Computed values

Q: What does r2SCAN give for an O atom (bonded to 2 In, 1 Ga and 1 Zn; 2.73 Å from the defect) at an O vacancy with one H 3.6 Å away (charge -1; as H on metal; the missing O was bonded to 2 In and 1 Zn; the metals nearest to the vacant site are In at 1.6 Å, In at 2.1 Å, In at 2.2 Å, Zn at 2.6 Å and Zn at 3.1 Å) in amorphous In-Ga-Zn oxide (In:Ga:Zn = 3:1:1) (remark: such values missed their lab check; a learned potential made the glass; it may ionize in a larger cell; metals trap two of the electrons, and in HSE06 such forms are almost never as stable as charge +1)?
A: The ¹⁷O QCC (C_Q) is -2.10 MHz and the quadrupolar asymmetry parameter ηQ is 0.72.

Q: What does PBEsol on HSE06 geometries give for the F_O–Ti_Zr pair in baddeleyite (ZrO2) (charge -1, spin 1, on the O site with 3 Zr at a mean 2.09 Å, about C1 symmetry, nucleus: Zr with 7 O at 2.09 to 2.27 Å, 3.28 Å from the atom with the most spin)?
A: The spin-up minus spin-down electron count in the atom's Voronoi cell is 0.055 electrons.

Q: What does r2SCAN ΔSCF on r2SCAN+rVV10 geometries give for a C atom (bonded to 3 H and N; one of 8 alike) of intact adsorbed Zr(NMe2)4 on bare MgO(100) (coverage 0.71 per nm²) (remark: its lab check passed, but had no case like this)?
A: The C 1s binding energy (referenced to the vacuum level of the adsorbate-free surface, calibrated to one measured line) is 290.06 eV.

Task: estimate the HSE06 on r2SCAN geometries result for an O atom (bonded to 3 In at 2.05 to 2.12 Å) in amorphous In-Ga-Zn oxide (In:Ga:Zn = 10:1:1) (defect-free, quenched sample 7) (remark: such values missed their lab check; a learned potential made the glass).
Answer: ¹⁷O QCC (C_Q) -5.31 MHz

Task: estimate the LAK on r2SCAN geometries result for an O atom (bonded to 3 Ga; 3.58 Å from the defect) at an O vacancy holding one H (charge +1; as H on metal; the missing O was bonded to 3 Ga; nearest metals Ga at 1.6 Å, Ga at 1.9 Å, Ga at 3.0 Å, Ga at 3.2 Å and Ga at 3.6 Å) in amorphous oxide of Ga and Zn in the atomic ratio 5:1 (remark: such values missed their lab check; a learned potential made the glass; includes a lasting rearrangement of the glass; the sign means little, as η is near 1).
Answer: ¹⁷O QCC (C_Q) 4.68 MHz

Q: What does rev-vdW-DF2 give for the reaction Ir(EtCp)(cod)* → Ir(cod)* + (EtCp)* on Ir(211) precovered with 1.1 (EtCp) per nm² (1.82 nm² cell, cod: 1,5-cyclooctadiene) (remark: this method missed its lab check on clean surfaces' barriers; the barrier may be far too high, as the path may not begin at the reactant's lowest pose; the layer rearranges into a higher form than its reference, and a lower one may exist; the search may have missed a lower arrangement of the layer; the path may rise further; any barrier to entering the layer is left out; only an estimate, as no saddle converged)?
A: The Ea,app (from the gas-phase reactant) is -0.49 eV.

Q: What does r2SCAN ΔSCF on HSE06 geometries give for a Si atom (bonded to 1 H at 1.43 Å and 3 O at 1.60 to 1.64 Å; bonded to the added H; 3.0 Å into the amorphous SiO2 from the interface) at interstitial H (charge -1; 2.5 Å into the amorphous SiO2 from the interface) in a stack of amorphous SiO2 with an amorphous Hf0.5Zr0.5O2 overlayer (remark: atoms' shifts narrowly missed their lab check; one small model of the interface; the frozen core made Si's shifts 12% too large in test molecules; not converged with the cell's size)?
A: The Si 2p XPS peak shift toward higher binding energy from the average position inside the amorphous SiO2 before the defect is introduced is -1.08 eV.

Task: estimate the DD-PBE0 on HSE06 geometries result for the C_Si–Na_i pair in alpha-quartz SiO2 (charge 0, spin 1/2, about C1 symmetry, nucleus: Si with 4 O at 1.60 to 1.65 Å, 2.69 Å from the atom with the most spin).
Answer: spin-up minus spin-down electron count in the atom's Voronoi cell 0.003 electrons

Q: What does rev-vdW-DF2 give for the loss of one O atom from adsorbed O3 to the Ru(0001) surface, leaving O2* and O*, at a PF3 precoverage of 2.9 per nm² (supercell area of 1.02 nm²) (remark: this method missed its lab check on clean surfaces' barriers; no saddle was found on the path)?
A: The highest energy on the proposed pathway, relative to the vapor-phase reactant is -0.08 eV.

Q: What does r2SCAN+rVV10 give for a gain peak (mostly the wag of BH2 bonded to B and N) in the infrared difference spectrum (after less before, reacting groups only, field normal to the surface, 20 cm-1 line width) of the step N-H* + B2H6 → N-B2H5* + H2 on β-Si3N4(0001) covered with NH2 (6.0 nm⁻²) and NH (6.0 nm⁻²) (1.5 nm² surface cell) (remark: not checked against measurements; the product may have lower forms)?
A: The IR intensity increase ΔI per cell, as one line of the same peak height is 31 km/mol.

Task: estimate the RPBE on rescaled r2SCAN geometries result for the bound vacancy–fluorine pair in hexagonal Os (P6_3/mmc) (F coordinated by 3 Os, vacancy formation energy included, F from HF releasing H2) (remark: not checked against measurements).
Answer: solution energy E_sol excluding zero-point energy 5.98 eV and energy of dissolution (r2SCAN ZPVE included) 5.93 eV

Q: What does r2SCAN with half a core hole give for an O atom (neighbours Ga at 1.81 Å (which has 4 O), Ga at 1.82 Å (4 O)) in amorphous phase of In-Ga-Zn-O with 1:3:2 cation stoichiometry (undefected host, quenched structure no. 5, broadening width 1 eV, energies corrected to reproduce the experimental peak in ZnO) (remark: not checked against measurements; a learned potential made the glass)?
A: The O K-edge absorption intensity at the top of peak 1 of 3 (as a cross section) is 1.17 Mb, the O K-edge absorption cross section at the 2nd of 3 peaks is 0.52 Mb and the maximum cross-section of the 3rd of 3 peaks in the O K-edge absorption spectrum is 0.46 Mb.

Q: What does r2SCAN give for a Ga atom (bonded to 5 O; to 4 O without the defect; 2.35 Å from the defect) at an O vacancy (charge +2; the missing O was bonded to 3 Ga; nearest metals Ga at 1.6 Å, Ga at 2.4 Å, Ga at 3.1 Å, In at 3.3 Å and Ga at 3.6 Å) in amorphous oxide of In and Ga in the atomic ratio 1:5 (remark: not checked against measurements; a learned potential made the glass; includes a lasting rearrangement of the glass; without the cell's charged background, about 0.2 eV higher per unit of positive charge; with the core hole its sign may differ)?
A: The Ga 1s binding energy shift in the initial-state approximation, relative to the Ga mean in the pristine film is 0.40 eV and the change in the atom's initial-state Ga 1s binding energy on introducing the defect is 0.26 eV.

Q: What does r2SCAN with HSE06 band edges give for Pd_Zn in cubic ordered Mg0.125Zn0.875Se (F-43m) (atomically ordered alloy, substitution at the 4b Wyckoff site, 4 neighbouring Se atoms, average site–Se distance 2.47 Å)?
A: The ZPL (h⁺ capture at q = -1) is 1.47 eV, the lattice relaxation energy for hole capture by the -1 charge state is 0.20 eV, the mean phonon energy of the q → q + 1 hole-capture transition with q = -1 is 22 meV, the lower limit of the Huang-Rhys parameter for hole capture at q = -1 is 9.0, the crossing-point barrier for nonradiative multiphonon hole capture by the center in charge state -1 is 1.99 eV and the luminescence band width at room temperature for capture of a hole by the defect with charge -1 is 0.25 eV.

Q: What does PBEsol on HSE06 geometries give for the C_Al–Si_Al pair in sapphire (Al2O3) (q = +1, S = 1/2, approximately C3 symmetry)?
A: The spin population summed over all Al atoms is 0.06 electrons, the spin population summed over all C atoms is 0.63 electrons, the spin population summed over all O atoms is 0.31 electrons and the spin population summed over all Si atoms is 0.00 electrons.

Q: What does ωB97M-V//r2SCAN+rVV10 give for the reaction Ti* + 4 F* + 2 SiI4(g) → Ti vacancy + TiF2I2(g) + 2 SiFI3(g) at a top Ti atom (originally bonded to 4 O and 2 F) on anatase TiO2(101) after fluorination to 10.3 F nm⁻² (1.16 nm² supercell) (remark: r2SCAN+rVV10 missed its lab check on which materials etch)?
A: The overall reaction energy per removed atom is 3.21 eV.

Task: estimate the HSE06//r2SCAN+rVV10 result for originally bare GaN(10-10) in which 3.0 N per nm² were replaced by 3 F apiece (0.99 nm² supercell).
Answer: vacuum potential energy step change from the unmodified surface, relative to the deep-slab potential 3.51 eV

Q: What does HSE06 give for the As_Si–F_C pair in 4H-SiC (4H polytype, charge +1, spin 1/2, on the hexagonal site of Si and the quasi-cubic site of C, about C1 symmetry, nucleus: C with 3 Si at 1.87 to 1.89 Å and 1 As at 2.00 Å, 4.96 Å from the atom with the most spin)?
A: The ¹³C Fermi contact term a is 40.3 MHz, the dipolar ¹³C hyperfine coupling constant T (A∥ = a_iso + 2T) is 4.42 MHz, the spin-up minus spin-down electron count in the atom's Voronoi cell is 0.051 electrons, the atomic s spin population ρs (PAW sphere) is 0.006 electrons and the PAW-sphere p spin population of the atom is 0.025 electrons.

Task: estimate the r2SCAN result for cleavage through a sheet of Ga on Si sites in the (111) plane of CoSi2 (Fm-3m) (fluorite-type structure, 2.05 Ga per nm² or 1 per 4 primitive cells of the plane, neutral cell, cut between atomic planes 1.53 Å apart, with Si outermost on both sides).
Answer: traction at a rigid opening displacement of 0.25 Å 25.5 GPa, traction at a rigid opening displacement of 0.45 Å 28.8 GPa, traction at a rigid opening displacement of 0.65 Å 26.0 GPa, traction at a rigid opening displacement of 0.9 Å 20.6 GPa, traction at a rigid opening displacement of 1.4 Å 8.81 GPa and traction at a rigid opening displacement of 2.2 Å 2.50 GPa

Q: What does LDA on r2SCAN+rVV10 geometries give for a vacuum-separated ZrO2 (001) slab containing 6 cation planes and constructed from the non-centrosymmetric orthorhombic structure (space group Pca2_1) (polar axis along c, 1×2 supercell (53 Å²) with 2 OH⁻ adsorbed on the positive surface and 2 H⁺ on the negative, 1 Hf substituting for Zr in the negative surface's outermost cation layer) (remark: the same calculation in r2SCAN+rVV10 missed its lab check)?
A: The segregation energy from the film's middle (negative if favorable) is 0.020 eV per Hf.

Q: What does r2SCAN+rVV10 with HSE06 band edges give for Nb_Ge in orthorhombic GeSe (under the most favourable growth conditions for the dopant, Δμ_Nb = -2.13 eV and Δμ_Ge = 0 eV relative to the elemental phases) (remark: not checked against measurements)?
A: The midgap formation energy is 2.33 eV.

Q: What does HSE06 give for the Al_Y–Si_Y pair in C-type Y2O3 (charge 0, spin 1/2, on the Y site with 6 O at a mean 2.28 Å and the Y site with 6 O at a mean 2.28 Å, about C1 symmetry, nucleus: Al with 5 O at 1.84 to 2.08 Å, part of the defect, 5.55 Å from the atom with the most spin) (remark: this charge is never the stable one; the isotropic part lacks core polarization)?
A: The smallest-magnitude principal value of the ²⁷Al hyperfine tensor is 1.84 MHz, the principal ²⁷Al hyperfine coupling of second-largest magnitude is 1.87 MHz and the largest-magnitude principal value of the ²⁷Al hyperfine tensor is 2.06 MHz.

Task: estimate the rev-vdW-DF2 result for an ordered monolayer of the phosphonic acid C11H23O3P (R-PO(OH)2 → RPO3H* + ½ H2, R = undec-10-enyl) on bare (100)-oriented TiN surface (molecular coverage 3.2 nm⁻², 2 per periodic cell) (remark: this kind of calculation missed its lab check).
Answer: SAM thickness (uncoated surface's top atom to molecules' top atom, H atoms excluded) 11.5 Å

Task: estimate the harmonic transition-state theory on optB88-vdW//rev-vdW-DF2 result for the loss of one H atom from adsorbed SiHCl2 to the Rh(100) surface, leaving SiCl2* and H* (remark: the same calculation in rev-vdW-DF2 missed its lab check on barriers; the saddle is mainly another motion than the bond's breaking).
Answer: log10(k1/s⁻¹), forward step, T = 200 °C 11.5, log10(k1/s⁻¹), forward step, T = 300 °C 11.7, log10(k1/s⁻¹), forward step, T = 400 °C 11.8 and log10 of the reverse rate coefficient in s⁻¹ per surface site at 300 °C, for unit coverages of the reacting species 4.9

Task: estimate the r2SCAN+rVV10 on rescaled rev-vdW-DF2 geometries result for atomic H on the Si-terminated C49-TiSi2(021) surface (axes a < c < b, 1.2 H atoms/nm², most stable site) (remark: the same calculation in rev-vdW-DF2 missed its lab check on pure metals; the real surface would probably be partly covered by its own adatoms).
Answer: adsorption energy of H relative to ½ H2(g) (negative = exothermic) -0.44 eV

Q: What does r2SCAN give for Pt_i in cubic ordered Mg0.25Zn0.75Se (P-43m) (chemically ordered alloy) (remark: this charge state isn't settled)?
A: The shortest Pt–Se separation, defect charge +2 is 2.60 Å.

Q: What does r2SCAN give for an O atom (bonded to 1 In, 1 Ga and 1 Zn; 3.14 Å from the defect) at an O vacancy (charge +2; the missing O was bonded to 2 In and 1 Ga; nearest metals Ga at 1.8 Å, In at 2.4 Å, In at 2.6 Å, Zn at 3.2 Å and In at 3.5 Å) in amorphous phase of In-Ga-Zn-O with 5:1:6 cation stoichiometry (remark: not checked against measurements; a learned potential made the glass; without the cell's charged background, about 0.2 eV higher per unit of positive charge; with the core hole its sign may differ)?
A: The O 1s binding energy shift in the initial-state approximation, relative to the O mean in the pristine film is -0.25 eV and the change in the atom's initial-state O 1s binding energy on introducing the defect is -0.01 eV.

Task: estimate the HSE06 result for P_Se in cubic ordered ZnSe0.25S0.75 (P-43m) (chemically ordered alloy) (remark: the host's gap may be too narrow; not checked against measurements).
Answer: trap level Et − Ev (0/+) 0.43 eV, trap depth Ec − Et (0/+) 2.61 eV, trap level Et − Ev (−/0) 0.69 eV and trap depth Ec − Et (−/0) 2.34 eV

Q: What does HSE06 on r2SCAN+rVV10 geometries give for Ce-doped m-ZrO2 (P21/c), 12.5 cat% Ce (in-plane cell vectors of the polar phase's (111) plane scaled by +2% biaxial strain, own orientation of lowest energy, one special quasi-random Zr28Ce4O64 cell) (remark: not checked against measurements)?
A: The highest occupied level relative to that of the polar Pca2_1 film, aligned at the anions is -0.16 eV and the ΔE_CBM vs polar Pca21 film (anion alignment) is 0.19 eV.

Task: estimate the r2SCAN result for an In atom (bonded to 6 O; 3.63 Å from the defect) at an O vacancy (charge +2; the missing O was bonded to 2 In and 1 Ga; nearest metals Ga at 1.9 Å, In at 2.5 Å, In at 2.8 Å, In at 3.2 Å and In at 3.6 Å) in amorphous oxide of In and Ga in the atomic ratio 2:1 (remark: not checked against measurements; a learned potential made the glass; includes a lasting rearrangement of the glass; without the cell's charged background, about 0.2 eV higher per unit of positive charge; with the core hole its sign may differ).
Answer: In 1s binding energy shift in the initial-state approximation, relative to the In mean in the pristine film -0.70 eV and change in the atom's initial-state In 1s binding energy on introducing the defect -0.16 eV

Q: What does DD-PBE0 on HSE06 geometries give for the Zr_Al–N_i pair in wurtzite AlN (charge +1, spin 1/2, about C1 symmetry, nucleus: Al with 4 N at 1.85 to 1.87 Å, 2.7 Å from the atom with the most spin)?
A: The ²⁷Al CQ is 8.68 MHz and the spin-up minus spin-down electron count in the atom's Voronoi cell is 0.026 electrons.

Task: estimate the r2SCAN+rVV10 result for a C atom (bonded to 3 F and I) of intact adsorbed CF3I on clean Cu(111) (adsorbed at a surface density of 1.14 × 10¹⁴ per cm²).
Answer: d_C-F 1.33 Å, d_C-I 2.32 Å and vertical distance above the highest heavy atom of the adsorbate-free surface 3.6 Å